| Formula | Functional | Remark | Result |
|---|---|---|---|
| amorphous Ti61Ta28Nb6Ba5 oxide | r2SCAN+rVV10 | a learned potential made the glass | density ρ 5.307 g/cm^3; Young's modulus E 101.459 GPa; mean coordination of the cations 5.900; bond length averaged over all bonds 2.032 angstrom; per-atom formation energy -3.193 eV/atom |
| amorphous Ge15Te50Se35 | r2SCAN+rVV10 | a learned potential made the glass; this method failed its lab check; its conductivities tend to be low | κAF(100 K) 0.114 W/(m·K); κAF(150 K) 0.118 W/(m·K); κAF(200 K) 0.119 W/(m·K); κAF(250 K) 0.120 W/(m·K); κAF(400 K) 0.121 W/(m·K); κAF(500 K) 0.121 W/(m·K) |
| amorphous Nb86Ge8Ti6 oxide | r2SCAN with HSE06's shift | a learned potential made the glass | calculated Eg (Tauc) 4.078 eV |
| Si86N14 glass (mass density 2.564 g cm⁻³) | r2SCAN+rVV10 | a learned potential made the glass | κ_min (Cahill-Pohl, 300 K) 1.2 W/(m·K); Cahill-Pohl minimum thermal conductivity at high temperature 1.5 W/(m·K); longitudinal elastic wave speed 8.22 km/s; shear sound velocity 4.63 km/s |